Computed values

| compound | system | functional | remark | result |
|---|---|---|---|---|
| reaction acac* → CH3C(CH)O* + CH3CO* on Mo(110) | acac: acetylacetonate | harmonic transition-state theory on optB88-vdW//rev-vdW-DF2 | the same calculation in rev-vdW-DF2 missed its lab check on barriers | log10 of the forward rate constant in s⁻¹ at 200 °C 8.1; log10 of the forward rate constant in s⁻¹ at 300 °C 9.0; log10 of the forward rate constant in s⁻¹ at 400 °C 9.6; log10 k_b (s⁻¹ per site, unit coverages) at 300 °C 4.7 |
| reaction Ru(MeCp)2* + H* → Ru(MeCp)* + MeCpH* on Ru(0001) | MeCpH: 1-methylcyclopentadiene | harmonic transition-state theory on RPBE//rev-vdW-DF2 | the path may rise further; only an estimate, as no saddle converged | lg(k_f/s⁻¹) at 200 °C, site-normalised, unit coverages -4.8; lg(k_f/s⁻¹) at 300 °C, site-normalised, unit coverages -1.7; lg(k_f/s⁻¹) at 400 °C, site-normalised, unit coverages 0.5; log10 k_b (s⁻¹ per site, unit coverages) at 300 °C -10.2 |